Calculated properties

Compound	Symmetry	Theory	Result	lab value
CuBiS2	I-42d	HSE06	ρ_calc 5.655 g cm⁻³; average nearest-neighbor distance 2.448 Å; unit-cell parameter a 5.793 Å; unit-cell parameter c 11.78 Å; average Bi-site bond length (4 nearest neighbors) 2.709 Å	CuBiS2 (emplectite, Pnma): density 6.38 g/cm³ (298 K, specific gravity)
Ti₃As₄	#220	r²SCAN	atomic volume 16.9 Å³/atom	-